Calculations on the H–vacancy complex (Hᵢ–V_Ga) in cubic gallium(III) arsenide (net spin 1 μB at charge -1 and 0 μB at charge -2) with HISS (remark: the carrier changes its orbital on the way; such barriers missed their lab check, and real ones can be far lower) yield a Marcus-theory energy barrier to electron capture, initial charge -1 of 0.47 eV and a Marcus barrier for hole capture in charge state -2 of 0.10 eV.
Calculations on Ag at the Hf position in ordered Hf₀.₅Zr₀.₅O₂ [Pc] (net spin 0 μB at charge -1 and 1 μB at charge -2) with r2SCAN (remark: such barriers missed their lab check, and real ones can be far lower) yield a Marcus-theory energy barrier to electron capture, initial charge -1 of 1.46 eV.
Calculations on Au at the Al position in α-aluminium oxide (net spin 1 μB at charge +1 and 2 μB at charge 0) with r2SCAN (remark: the carrier changes its orbital on the way; such barriers missed their lab check, and real ones can be far lower) yield a Marcus barrier for hole capture in charge state 0 of 0.07 eV.
Calculations on Be on Si's site next to Ti on Si's site in 4H-SiC [P63mc] (on the hexagonal site of Si and the quasi-cubic site of Si, net spin 2 μB at charge 0 and 1 μB at charge -1) with HSE06 (remark: the spin is unsure; the carrier changes its orbital on the way; such barriers missed their lab check, and real ones can be far lower) yield a Marcus barrier for hole capture in charge state -1 of 0.00 eV.
With HISS, we obtain for the Ni–Se complex (Niᵢ–Se_Si) in c-silicon (net spin 0 μB at charge +2 and 1 μB at charge +1) (remark: such barriers missed their lab check, and real ones can be far lower) a Marcus-theory energy barrier to electron capture, initial charge +2 of 1.55 eV and a Marcus barrier for hole capture in charge state +1 of 1.86 eV.